Q: What does r2SCAN meta-GGA give for the Mg-Cu-In compound Mg3Cu3In in R-3m?
A: The enthalpy of formation is 0.0 eV per atom.

Task: estimate the DFT-LDA result for the Ba-Mg-Pt-Al compound BaMgPt2Al in I-4m2.
Answer: enthalpy of formation -0.8 eV per atom

Task: estimate the r2SCAN meta-GGA result for V4PdSi5 in P4/mmm.
Answer: enthalpy of formation -0.2 eV per atom

Task: estimate the HSE06 hybrid DFT result for the hafnium tantalum tungsten silicide HfTaW2Si2 in Fmm2.
Answer: enthalpy of formation -0.4 eV per atom

Task: estimate the GGA-PBEsol result for L21 AlFe2Ta.
Answer: enthalpy of formation -0.5 eV per atom

Task: estimate the r²SCAN+SOC result for the Mg-Au-Al compound MgAu2Al in P4/mmm.
Answer: enthalpy of formation -0.5 eV per atom

Q: What does MACE-MPA-0 (machine-learned potential) give for HLuOSe in P21/m?
A: The enthalpy of formation is -2.1 eV per atom.

Q: What does HSE06 hybrid DFT give for Ge7PbSiSn in Cm?
A: The enthalpy of formation is 0.1 eV per atom.